Task: estimate the CCSD(T)//ωB97X-D3(BJ) result for electron-impact ion-pair formation from gas-phase CHF2 giving CF2⁺ and H⁻ (remark: not checked against measurements).
Answer: minimum energy thermochemically required for the reaction at 0 K 13.35 eV